Simulation summary

## Sc5CuSe5S3 (Cm, no. 8)
B1WC results
remark: doubtful: it includes the strain energy of another functional's geometry
Sc5CuS8–Sc5CuSe8 mixing energy (F-43m endmembers as reference): -0.215 meV per atom